First-principles data

## Ca2TaMoO6 (space group P21/m, No. 11)
DFT-r2SCAN results
net magnetic moment: 0.00 μB/atom

## Y4Co3Cu (space group Pmm2, No. 25)
DFT-PBEsol results
remark: the magnetic order is undecided
net magnetic moment: 0.00 μB/atom